DFT (r2SCAN) gives Cs2PbSn (Cmm2) a density ρ of 4.63 g/cm³, an energy relative to competing phases of 168 meV atom⁻¹ and a cohesive energy per atom of 2.11 eV per atom.
r2SCAN+rVV10 predicts that LaH(CN2) (Cmcm) has a density ρ of 4.55 g/cm³, an energy relative to competing phases of 15 meV atom⁻¹ and a cohesive energy per atom of 5.66 eV per atom.
DFT (r2SCAN) gives CsCu3S2 (P-3m1) a density ρ of 3.93 g/cm³, an energy relative to competing phases of -36 meV atom⁻¹ and a cohesive energy per atom of 3.67 eV per atom.
DFT (r2SCAN) gives Rb2LiScSb2 (Ibam) a density ρ of 3.70 g/cm³, an energy relative to competing phases of -56 meV atom⁻¹ and a cohesive energy per atom of 2.89 eV per atom.
r2SCAN+rVV10 predicts that PtI3Cl (Cc) has a density ρ of 5.96 g/cm³ and a cohesive energy per atom of 2.59 eV per atom.
r2SCAN+rVV10 gives barium ditelluride (I4/mcm) a density ρ of 5.63 g/cm³, an energy relative to competing phases of -5 meV atom⁻¹ and a cohesive energy per atom of 3.84 eV per atom.
DFT (r2SCAN) gives MnBO3 (C2/c) a density ρ of 4.18 g/cm³ and a cohesive energy per atom of 5.91 eV per atom.
DFT-PBE predicts that Cs5GdS4 (P-42_1c) has a density ρ of 3.11 g/cm³, an energy relative to competing phases of 82 meV atom⁻¹ and a cohesive energy per atom of 3.22 eV per atom.
DFT (r2SCAN) gives Gd2CuO4 (P21/c) a density ρ of 8.12 g/cm³, an energy relative to competing phases of 148 meV atom⁻¹ and a cohesive energy per atom of 6.06 eV per atom.
r2SCAN+U predicts that CrOsO4 (Pnc2) has a density ρ of 8.26 g/cm³.
DFT-PBE gives TiCo3B2 (P6/mmm) a density ρ of 6.95 g/cm³, an energy relative to competing phases of 75 meV atom⁻¹, a cohesive energy per atom of 5.94 eV per atom and a density of states at the Fermi energy of 0.53 per eV per atom.
DFT-PBE gives Ta3W3B2P4 (Amm2) (without spin polarization) a density ρ of 12.45 g/cm³, a cohesive energy per atom of 6.95 eV per atom and a density of states at the Fermi energy of 0.35 per eV per atom.
r2SCAN+rVV10 predicts that CsMgFeS3 (Ama2) has a density ρ of 3.16 g/cm³, an energy relative to competing phases of 181 meV atom⁻¹ and a cohesive energy per atom of 3.91 eV per atom.
r2SCAN+rVV10 gives SbC2F3 (Pm) a density ρ of 4.10 g/cm³, an energy relative to competing phases of 27 meV atom⁻¹ and a cohesive energy per atom of 5.13 eV per atom.
DFT (r2SCAN) gives LaMnC (P4/nmm) a density ρ of 6.46 g/cm³, an energy relative to competing phases of 68 meV atom⁻¹, a cohesive energy per atom of 5.09 eV per atom and a density of states at the Fermi energy of 0.66 per eV per atom.
r2SCAN+rVV10 predicts that post-aragonite barium carbonate has a density ρ of 5.04 g/cm³, an energy relative to competing phases of 28 meV atom⁻¹ and a cohesive energy per atom of 6.16 eV per atom. Experimentally, BaCO3 (witherite, Pnma) has a density of 4.29 g/cm³.
rev-vdW-DF2 gives Ca2Pt3Ga (R-3m) a density ρ of 10.96 g/cm³, an energy relative to competing phases of -33 meV atom⁻¹ and a density of states at the Fermi energy of 0.39 per eV per atom.
r2SCAN+U gives rubidium hexafluorotitanate (P-3m1) a density ρ of 3.83 g/cm³ and an energy relative to competing phases of -67 meV atom⁻¹. In experiments on it, the density is 3.6 g/cm³.
DFT-PBE gives titanium oxybromide (Pmmn) a density ρ of 3.80 g/cm³, an energy relative to competing phases of 28 meV atom⁻¹, a cohesive energy per atom of 5.40 eV per atom and a density of states at the Fermi energy of 0.55 per eV per atom. In experiments on it, the density is 4.24 g/cm³ (orthorhombic, X-ray diffraction).
r2SCAN+rVV10 predicts that LiAgIn2Se4 (P2221) has a density ρ of 5.12 g/cm³, an energy relative to competing phases of 2 meV atom⁻¹ and a cohesive energy per atom of 3.37 eV per atom.
r2SCAN+U gives LiFe2TiO6 (P1) a density ρ of 4.40 g/cm³ and an energy relative to competing phases of 71 meV atom⁻¹.
DFT (r2SCAN) predicts that GdBiF6 (Amm2) has a density ρ of 7.66 g/cm³, an energy relative to competing phases of 22 meV atom⁻¹ and a cohesive energy per atom of 4.94 eV per atom.
DFT (r2SCAN) gives SrNiIrSb2 (P4/nmm) a density ρ of 8.92 g/cm³, an energy relative to competing phases of 22 meV atom⁻¹, a cohesive energy per atom of 4.32 eV per atom and a density of states at the Fermi energy of 0.47 per eV per atom.
DFT (r2SCAN) gives AgZrF6 (I4/mmm) a density ρ of 3.45 g/cm³, an energy relative to competing phases of 79 meV atom⁻¹ and a cohesive energy per atom of 4.68 eV per atom.